{"formula": "CrB-type yttrium monosilicide", "measured": "density = 4.53 g/cm³ (X-ray)", "xc": "r²SCAN", "density [g/cm^3]": 4.47, "cohesive energy of the solid [eV per atom]": 5.29, "DOS(EF) [per eV per atom]": 0.476}
{"formula": "intermetallic NaNb4In", "sg": "P4/nmm, #129", "xc": "r2SCAN+rVV10", "density [g/cm^3]": 6.80, "formation energy ΔEcp relative to the most competing phases [meV atom⁻¹]": 64, "cohesive energy of the solid [eV per atom]": 5.16, "DOS(EF) [per eV per atom]": 0.80}
{"formula": "intermetallic Ca6Mg23", "sg": "Fm-3m, #225", "xc": "BEEF-vdW", "density [g/cm^3]": 1.70, "formation energy ΔEcp relative to the most competing phases [meV atom⁻¹]": 9, "DOS(EF) [per eV per atom]": 0.61}
{"formula": "Ta3Ga2C2 (tantalum gallium carbide)", "sg": "R-3m, #166", "xc": "r²SCAN", "density [g/cm^3]": 11.99, "formation energy ΔEcp relative to the most competing phases [meV atom⁻¹]": 65, "cohesive energy of the solid [eV per atom]": 6.88, "DOS(EF) [per eV per atom]": 0.33}
{"formula": "Rb2GaSb2 (rubidium gallium antimonide)", "sg": "Pnma, #62", "xc": "r2SCAN+rVV10", "density [g/cm^3]": 4.22, "formation energy ΔEcp relative to the most competing phases [meV atom⁻¹]": -50, "cohesive energy of the solid [eV per atom]": 2.59}
{"formula": "Pd10Ni8Ti4ScLu", "sg": "P4/mmm, #123", "xc": "r²SCAN", "density [g/cm^3]": 9.79, "formation energy ΔEcp relative to the most competing phases [meV atom⁻¹]": 49, "cohesive energy of the solid [eV per atom]": 5.00, "DOS(EF) [per eV per atom]": 0.33}
{"formula": "BeWN2 (beryllium tungsten nitride)", "sg": "P6_3mc, #186", "xc": "r²SCAN", "density [g/cm^3]": 10.34, "formation energy ΔEcp relative to the most competing phases [meV atom⁻¹]": -95, "cohesive energy of the solid [eV per atom]": 6.25}
{"formula": "intermetallic MgZn3", "sg": "P6_3/mmc, #194", "xc": "r²SCAN", "density [g/cm^3]": 5.90, "formation energy ΔEcp relative to the most competing phases [meV atom⁻¹]": 67, "cohesive energy of the solid [eV per atom]": 1.59, "DOS(EF) [per eV per atom]": 0.23}